First-principles data

Formula	Symmetry	Functional	Formation energy per atom [eV atom⁻¹]
2H-BaMnO3	P63/mmc	r²SCAN+U	-2.54
Ag3CrI2F6	C2/m	r²SCAN+U	-1.57
Ca3MgS4	P4/mmm	r2SCAN	-2.22
Rb2TiTeSe2	C2/m	r²SCAN+rVV10	-1.33
HgVBr2	P2/c	r²SCAN+U+rVV10	-0.84
TiCuSi2	I4/mmm	r2SCAN	-0.34
ZrCo3B2	R-3m	r2SCAN	-0.48
NiPd2Pt	C2/m	r2SCAN	-0.03